DFT results

Cu3AuAg2Zn8 (space group Pm) | r²SCAN (remark: doubtful: the cells may differ in a second way, such as a distortion that only some of them made, so their differences needn't come from the stated change) | mixing enthalpy with respect to R3̄m Au₂AgZn₄ and R3̄m Cu₂AgZn₄: 11.05 meV per atom
CuAuAgZn₄ (space group P2/m) | SG4 (remark: doubtful: it includes the strain energy of another functional's geometry) | mixing enthalpy with respect to R3̄m Au₂AgZn₄ and R3̄m Cu₂AgZn₄: 19.90 meV per atom
CuAu3Ag2Zn8 (space group Pm) | r²SCAN (remark: doubtful: the cells may differ in a second way, such as a distortion that only some of them made, so their differences needn't come from the stated change) | mixing enthalpy with respect to R3̄m Au₂AgZn₄ and R3̄m Cu₂AgZn₄: 7.839 meV per atom